Computed values

We ran r²SCAN + spin-orbit coupling on mobile holes (h⁺) in TiAg2O3 (space group C2/c, monoclinic) and found that its peak relaxation-time-normalized power factor at 600 K is 15 ×10¹⁰ W/(m K² s).
When mobile holes (h⁺) in Sn2Sb2Te4S (space group P-3m1, trigonal) is calculated with r²SCAN + spin-orbit coupling (remark: The undoped crystal's own electrons and holes change the coefficient by 10 μV/K or more up to 10¹⁸ per cm³ at 300 K, up to 10¹⁹ at 600 K and up to 10²⁰ at 900 K, and the second set's often at heavier doping and lower temperature too. Those values hang on the gap, and on giving electrons and holes the same relaxation time. r2SCAN usually makes a gap too narrow. HSE06 gives these bands a gap of 0.11 eV), the peak thermoelectric power factor per relaxation time at room temperature for a thermopower magnitude of 100 μV/K or more is 19 ×10¹⁰ W/(m K² s).
When mobile holes (h⁺) in Ba3Se2S (space group P-3m1, trigonal) is calculated with r²SCAN + spin-orbit coupling, the peak thermoelectric power factor per relaxation time at room temperature for a thermopower magnitude of 100 μV/K or more is 15 ×10¹⁰ W/(m K² s).
When mobile holes (h⁺) in V4Bi6SrO20 (space group P-1, triclinic) is calculated with HSE06 + spin-orbit coupling, the peak relaxation-time-normalized power factor at 900 K is 9.1 ×10¹⁰ W/(m K² s).
When mobile holes (h⁺) in Mo4Y2O15 (space group P21/c, monoclinic) is calculated with HSE06 + spin-orbit coupling (remark: The holes are so heavy that they may hop rather than move in bands, which the calculation assumes), the peak relaxation-time-normalized power factor at 600 K is 6.0 ×10¹⁰ W/(m K² s) and the peak relaxation-time-normalized power factor at 900 K is 6.1 ×10¹⁰ W/(m K² s).
When electrons in LaBO3 (space group Pnma) is calculated with HSE06 + spin-orbit coupling, the peak relaxation-time-normalized power factor at room temperature is 17 ×10¹⁰ W/(m K² s).
When holes in Ge4TeSe3 (space group Pmn21) is calculated with r²SCAN + spin-orbit coupling (remark: The undoped crystal's own electrons and holes change the coefficient by 10 μV/K or more up to 10¹⁸ per cm³ at 600 K and up to 10¹⁹ at 900 K, and the second set's often at heavier doping and lower temperature too. Those values hang on the gap, and on giving electrons and holes the same relaxation time. r2SCAN usually makes a gap too narrow. HSE06 gives these bands a gap of 0.81 eV), the peak relaxation-time-normalized power factor at 900 K is 110 ×10¹⁰ W/(m K² s).
When electron carriers in Sr3SbN (space group P63/mmc, hexagonal) is calculated with HSE06 + spin-orbit coupling, the peak relaxation-time-normalized power factor at room temperature is 10 ×10¹⁰ W/(m K² s), the peak relaxation-time-normalized power factor at 600 K is 25 ×10¹⁰ W/(m K² s) and the peak relaxation-time-normalized power factor at 900 K is 39 ×10¹⁰ W/(m K² s).
We ran HSE06 + spin-orbit coupling on electron carriers in 6H-ZnS (space group P63mc, hexagonal) and found that its peak relaxation-time-normalized power factor at 900 K is 9.0 ×10¹⁰ W/(m K² s).
We ran HSE06 + spin-orbit coupling on electron carriers in ZrCoCuS4 (space group Imma, orthorhombic) and found that its peak relaxation-time-normalized power factor at room temperature is 12 ×10¹⁰ W/(m K² s), its peak relaxation-time-normalized power factor at 600 K is 37 ×10¹⁰ W/(m K² s) and its peak relaxation-time-normalized power factor at 900 K is 57 ×10¹⁰ W/(m K² s).
When mobile holes (h⁺) in Al4Sr3O9 (space group P-1, triclinic) is calculated with r²SCAN + spin-orbit coupling (remark: The holes are so heavy that they may hop rather than move in bands, which the calculation assumes), the peak relaxation-time-normalized power factor at room temperature is 6.2 ×10¹⁰ W/(m K² s), the peak relaxation-time-normalized power factor at 600 K is 7.9 ×10¹⁰ W/(m K² s) and the peak relaxation-time-normalized power factor at 900 K is 8.1 ×10¹⁰ W/(m K² s).
When mobile holes (h⁺) in SnSr2S3F2 (space group Pnma, orthorhombic) is calculated with HSE06 + spin-orbit coupling, the peak relaxation-time-normalized power factor at room temperature is 8.2 ×10¹⁰ W/(m K² s), the peak relaxation-time-normalized power factor at 600 K is 20 ×10¹⁰ W/(m K² s) and the peak relaxation-time-normalized power factor at 900 K is 27 ×10¹⁰ W/(m K² s).